Simulation summary

Compound, Space group, System, Method, Remark, Result, measured
monoclinic gadolinium bismuth tantalum oxide Gd3BiTa12O36, Cm, -, DFT-r2SCAN, -, volume per atom 13 A^3/atom, -
trigonal Zr6CN, P-31c, silicon dissolved at low concentration, DFT-r2SCAN, -, solution enthalpy ΔH_sol of silicon -0.69 eV; enthalpy of solution of Si at saturation 1.79 eV; relaxation volume of the Si solute 13.4 Å^3, -
orthorhombic ordered W0.5Mo0.5O3, Amm2, Mo on the W site, "r2SCAN, against HSE06's band edges", -, donor ionization energy ΔED from the conduction band edge 1.75 eV; distance of the deepest charge transition level from the closer band edge 0.98 eV, -
hexagonal barium tin oxide BaSn3O4, P-62c, -, G0W0@r2SCAN, -, "calculated Eg,dir − Eg (G0W0, no excitonic effects) 0.00 eV", -
perovskite scandium chromite, -, -, r2SCAN+U+rVV10, -, enthalpy of formation -3.2 eV/atom, -
rhombohedral InGeTe2, R-3m, (10-14) surface, DFT-r2SCAN, -, WF 4.4 eV, -
CaB2C6, Fmm2, -, DFT-HSE06, -, calculated band-gap energy 1.0 eV, -
trigonal strontium gallium iridium oxide SrGaIrO6, P312, -, DFT-r2SCAN, the magnetic order is undecided, magnetization M 0.0 μ_B/atom, -
orthorhombic GeRu3O8, Immm, -, DFT-r2SCAN, -, G 113 GPa; Young modulus 296 GPa, -
Nd5Tl2Te2, Cmce, -, r2SCAN+rVV10, -, volume per atom 31 A^3/atom, -
triclinic lithium vanadium oxide Li4V5O10, P-1, -, r2SCAN+U, -, G 70 GPa; Young modulus 173 GPa, -
CaMgCu4, F-43m, (100) surface, DFT-r2SCAN, -, surface energy σ 1.2 J/m², -
BiIn3S6, P21/m, -, DFT-HSE06, -, calculated band-gap energy 2.3 eV, -
simple cubic elemental antimony, -, spin-paired calculation, r2SCAN+rVV10, -, density 6.97 g/cm^3; cohesive energy 2.75 eV/atom; Fermi-level density of states 0.461 per eV per atom, "Sb (R-3m): cohesive energy 2.7 eV per atom (0 K); Sb (grey, R-3m): density 6.69 g/cm³"
orthorhombic CsLi2BS3, Pnma, -, r2SCAN+rVV10, -, incompressibility 26 GPa, -
trigonal barium magnesium oxide BaMgO2, P3_121, "(10-10) surface, alternative slab cut", DFT-r2SCAN, -, surface energy σ 1.1 J/m², -